| Compound | Space group | Method | Mean electron effective mass [electron masses] |
|---|---|---|---|
| BiSbTe$_3$ | P2$_1$/m, #11 | r2SCAN+rVV10 | 0.18 |